First-principles data

- Fe3Co2Ni2 (space group Cm, monoclinic), +1.5% biaxial strain in the (010) plane: EAM (force field) E_strained − E_unstrained 4.616 meV atom⁻¹, average in-plane stress (tensile positive) 4.188 GPa
- Mn6AgZnN2 (space group P4/mmm, tetragonal), +2.4% uniaxial strain along [100], other dimensions held: MACE-MPA-0 (machine-learned potential) E_strained − E_unstrained 4.095 meV atom⁻¹, uniaxial normal stress (compression negative) 4.476 GPa
- W3MoS7Se (space group P3m1), +2% biaxial strain in the (0001) plane: GFN1-xTB (tight binding) E_strained − E_unstrained 9.224 meV atom⁻¹, average in-plane stress (tensile positive) 4.103 GPa
- Fe3Co2 (space group Fmmm, orthorhombic), +1% biaxial strain in the (100) plane: MEAM (force field) E_strained − E_unstrained 1.340 meV atom⁻¹, average in-plane stress (tensile positive) 1.889 GPa